{"formula": "Bi4Ga4Ge4SSe3", "sg": "#156", "xc": "HSE06+D3", "ΔE_mix vs. P3m1 GeGaBiSe and P3m1 GeGaBiS [meV per atom]": -0.725}